* SiH3(NMe2) adsorbed on amorphous Ta2O5 with 4.7 OH per nm², coverage 0.79 per nm², intact: r2SCAN+rVV10 (remark: one small patch, and a learned potential made the glass; the surface is metastable, as it has a lower form) shortest bond from adsorbate N to surface Ta 2.45 Å, largest change in Si-N bond length on adsorption 0.080 Å, largest change in C-N bond length on adsorption 0.034 Å, largest change in Si-H bond length on adsorption -0.013 Å
* pyridine adsorbed on bare TaC(100), coverage 0.78 per nm², intact: vdW-DF2 shortest bond from adsorbate N to surface Ta 2.41 Å